2-atom W cluster on bare β-Si$_3$N$_4$(0001), lowest-energy structure lying parallel to the surface | r²SCAN+rVV10 (remark: the surface is metastable, as it has a lower form; the flat form isn't level) | shortest W-W distance in the cluster: 2.35 Å | shortest distance to a surface N atom: 1.96 Å | cluster net charge from Bader analysis: 1.72 e | net Hirshfeld spin moment of the cluster: 1.3 Bohr magnetons | cluster–support adhesion energy, E$_{adh}$ (gas-phase cluster fixed in the adsorbed geometry as reference, positive for binding): 10.04 eV
amorphous multicomponent oxide with In, Ga and Zn cations in a mole ratio of 3:1:2, Zn atom (bonded to 4 O; 3.76 Å from the defect) at an O vacancy holding one H (charge +1; as H on metal; the missing O was bonded to 3 In; nearest metals In at 2.0 Å, In at 2.3 Å, In at 2.5 Å, Zn at 3.6 Å and In at 3.7 Å) | HSE06 on r²SCAN geometries (remark: such values missed their lab check; a learned potential made the glass) | zinc-67 quadrupolar coupling C_Q: 26.4 MHz
second intermediate in the aqueous cleavage of the Si-Si bond of SiH(OSiH3)2-SiH3 (a cluster model of silicon's native oxide) by HF, 3 further explicit waters, etchant at 1 mol/L, associative path; at this point: with the bond broken and a new group on the center | ωB97M-V/SMD//B3LYP-D4 | IAO-derived charge of the silicon center: 1.74 e | intrinsic atomic orbital (IAO) charge of the departing silicon: -0.26 e | Wiberg bond index (WBI) for the new Si-F bond: 0.62
SiH$_3$I adsorbate on PtSi(011) with Si termination, indexed with axes b < a < c | r²SCAN+rVV10//rev-vdW-DF2 (remark: the same calculation in rev-vdW-DF2 missed its lab check) | adsorption energy E$_{ads}$ (negative = bound): -0.54 eV | formation energy referenced to gas-phase SiH$_4$, HI and H$_2$: -1.24 eV